Calculated properties

strontium indium sulfide in Fddd, vacant S site, site 32h at 0.0 0.09 0.5, in the growth that favours it most by r²SCAN+rVV10 with HSE06 band edges (remark: further charges may be stable) -> formation energy with Fermi level at valence band top (charge +2) -1.70 eV, formation energy with Fermi level at valence band top (charge +1) 0.15 eV, formation energy with Fermi level at valence band top (charge 0) 1.34 eV, formation energy with Fermi level at valence band top (charge -1) 4.31 eV, formation energy with Fermi level at valence band top (charge -2) 7.58 eV
bixbyite indium oxide, complex of Zr at the In position and a F interstitial defect by PBE0 (remark: F_i can rearrange into a lower defect) -> binding energy (positive if they attract) (Zr_In(+1) + F_i(0) → Zr_In–F_i(+1)) 0.48 eV, binding energy (positive if they attract) (Zr_In(+1) + F_i(-1) → Zr_In–F_i(0)) 0.78 eV